Computed values

According to PBEsol, the band of the Si-O stretch of OH bonded to Si (mixed with the bend of OH bonded to Si; motion of the slab's own bonds; the higher in wavenumber of 2 such; one mode per cell) at the reacting site after the step O-H* + SiMe3(OEt) → O-SiMe2(OEt)* + CH4 on amorphous SiO₂ with 4.1 OH/nm² (simulation cell of 1.5 nm²) (remark: such values missed their lab check in r2SCAN+rVV10; one small patch, and a learned potential made the glass; the product may have lower forms) has an ω_harm of 992 cm-1.